Computed values

bond scission in SiBr2I2* yielding SiBrI2* + Br* on Si-terminated TiSi(210) (axes chosen so that b < c < a) / harmonic transition-state theory on rev-vdW-DF2 (remark: this method missed its lab check on barriers; an adsorbate has partly split; an earlier saddle may be higher; it probably has a faster way to split; the saddle is mainly another motion than the bond's breaking) / 200 °C forward rate constant, log10(k/s⁻¹): 11.0 / 300 °C forward rate constant, log10(k/s⁻¹): 11.2 / 400 °C forward rate constant, log10(k/s⁻¹): 11.4